Calculated properties

formula, space group, system, functional, remark, result, expt.
MgCdZn2, I-4m2, -, DFT-HSE06, -, calculated VBM–CBM gap 0.00 eV, -
cubic perovskite SrFeO3, Pm-3m, -, BEEF-vdW, -, average DOS within approximately ±0.4 eV of the Fermi level 0.266 states/eV per atom; spin polarisation in the vicinity of the Fermi level -32.02 %; maximum site-projected spin moment 2.905 μB, "ordered moment = 2.7 μB (cubic perovskite, for Fe, spiral order, near-stoichiometric oxygen)"
HfTiHg, P4/nmm, -, DFT-PBEsol, -, lowest Γ-point phonon frequency excluding acoustic modes (imaginary reported as negative) 64.04 cm⁻¹, -
Hf4CoAg, P4/mmm, -, PBEsol+SOC, -, average DOS within approximately ±0.4 eV of the Fermi level 0.729 states/eV per atom; maximum site-projected spin moment 0.632 μB; largest orbital moment magnitude on any atom 0.045 μB, -
ZrTi2S5Se, Cm, -, DFT-r2SCAN, doubtful: the gap is so narrow that the bands may be inverted, electron effective mass m* 0.66 m0, -
SrN3Cl, P2_1/m, -, BEEF-vdW, -, atomic volume 18.1 Å3/atom, -
CuAlTe2 (copper aluminum ditelluride), P-4m2, -, AFQMC, -, cohesive energy 3.447 eV per atom, -
Bi2GaO4F, C2/m, -, DFT (LDA), -, calculated VBM–CBM gap 2.25 eV, -
CaGe4O9, C2, -, WC, -, calculated VBM–CBM gap 3.28 eV, -
SrAl2C2, P-3m1, +0.5% biaxial strain in the (0001) plane, TASK, -, calculated lowest direct bandgap 2.164 eV, -
osbornite (titanium nitride), -, -1% equibiaxial strain in (111), PET-MAD-S 1.6 (machine-learned potential), without LO-TO splitting, highest-frequency Γ mode without LO–TO splitting 547 cm⁻¹, -
Ag2ZnPbS4, I-4, -, SOGGA, "doubtful: differences from other cells or methods may come from unequal k-meshes, smearings or other settings; without LO-TO splitting", highest-frequency Γ mode without LO–TO splitting 298 cm⁻¹, -
CdGa4P4Se, R3m, -, DFT-r2SCAN, -, atomic volume 21.6 Å3/atom, -
SnCl4 (tin tetrachloride), I-42m, -, PET-OMAD-S+D3(BJ) (machine-learned potential), -, atomic volume 28.3 Å3/atom, -
lautite (CuAsS), Pnma, -, TM, -, calculated VBM–CBM gap 0.00 eV, -
BaCu4P2, R-3m, -, optB88-vdW, -, ΔE_f -0.40 eV per atom, -
La3P2Se, C2/m, -, DFT (LDA), -, atomic volume 26.6 Å3/atom, -
SnZnSeTe, Pmn21, -, optB86b-vdW, doubtful: it includes the strain energy of another functional's geometry, ΔE_f -0.33 eV per atom, -
BaMgAsBr, P4/nmm, -, TM, -, calculated lowest direct bandgap 1.352 eV, -
PbSnS2, Amm2, -, r2SCAN+rVV10, -, length of lattice vector a 4.146 Å; cell parameter along the b axis 4.101 Å; unit-cell edge length c 11.64 Å; volumetric mass density 6.544 g/cm³; average distance from each atom to its closest neighbor 2.635 Å, "PbSnS2 (teallite, Pnma): density = 6.36 g/cm³"
Ag2WTe4, I-42m, -, SCAN, doubtful: it includes the strain energy of another functional's geometry, ΔE_f 0.03 eV per atom, -
V2WMoSi4, Pmm2, -, DFT-PBEsol, without LO-TO splitting, highest-frequency Γ mode without LO–TO splitting 442 cm⁻¹, -
PtPd2Cu, P4/mmm, -, EAM (force field), -, bulk modulus B_0 215 GPa, -
HfPd4Au, F-43m, -, r2SCAN+rVV10, -, average DOS within approximately ±0.2 eV of the Fermi level 0.396 states/eV per atom, -